DFT results

Formula & Symmetry & Functional & Result \\
\hline
GaLa$_5$Zn$_4$ & No. 123 & r²SCAN & net spin moment 0.04 μ_B/atom \\
C$_{11}$H$_{19}$Cl$_2$FeN$_2$PS & No. 2 & r²SCAN+rVV10 & carbon 2p occupation number per atom 2.8; occupied C 2p band center relative to the valence band maximum -6.16 eV; phosphorus 3p occupation number per atom 1.8; occupied P 3p band center relative to the valence band maximum -6.45 eV; sulfur 3p occupation number per atom 4.6; occupied S 3p band center relative to the valence band maximum -3.45 eV \\
Rb5InS4 & P21/m & r²SCAN+rVV10 & rubidium 4p occupation number per atom 6.0; occupied Rb 4p band center relative to the valence band maximum -10.44 eV; indium 5s occupation number per atom 1.0; occupied In 5s band center relative to the valence band maximum -5.12 eV; indium 5p occupation number per atom 1.6; sulfur 3p occupation number per atom 5.2 \\
CuLa$_2$Pt$_4$Zn$_3$ & No. 115 & r²SCAN & optical reflectivity R at 450 nm 51 %; optical reflectivity R at 550 nm 49 %; optical reflectivity R at 633 nm 56 %; optical reflectivity R at 650 nm 58 % \\
Ba$_5$Ca$_4$ & No. 139 & r²SCAN & ΔE$_f$ 0.02 eV/atom \\
Ca$_5$Ni & No. 62 & r²SCAN & average Bader charge of Ca 0.80 e; average Bader charge of Ni -3.54 e \\
ordered BaPd$_2$As$_{1.5}$P$_{0.5}$ & No. 115 & r²SCAN & optical reflectivity R at 450 nm 22 %; optical reflectivity R at 550 nm 46 %; optical reflectivity R at 633 nm 57 %; optical reflectivity R at 650 nm 59 % \\
As$_2$F$_{14}$K$_4$Sn & No. 2 & r²SCAN & potassium 3p occupation number per atom 6.0; occupied K 3p band center relative to the valence band maximum -10.46 eV; tin 5s occupation number per atom 0.5; occupied Sn 5s band center relative to the valence band maximum -6.31 eV; tin 5p occupation number per atom 0.7; occupied Sn 5p band center relative to the valence band maximum -4.03 eV \\
CoIrS4 & P21/c & r²SCAN & abs(m$_{spin}$) on Co (SOC) 1.67 Bohr magnetons; total spin mag. moment incl. SO coupling 1.91 μB per formula unit \\
BaO$_2$Zn & No. 166 & r²SCAN & electron mass m* in the basal (ab) plane 0.67 m_e; conduction-band effective mass along c 0.52 m_e \\
AcLa$_3$Na$_4$Se$_8$ & No. 166 & r²SCAN+rVV10 & selenium 4p occupation number per atom 4.8; occupied Se 4p band center relative to the valence band maximum -1.18 eV \\
CeCoO$_4$Rb$_2$ & No. 82 & r²SCAN+U shifted to the HSE06 gap & zero-frequency electronic refractive index 1.88; ion-clamped dielectric constant 3.54; index of refraction n for 589 nm light 1.97; long-wavelength birefringence 0.041; birefringence at a wavelength of 589 nm 0.044; Abbe value 9.1 \\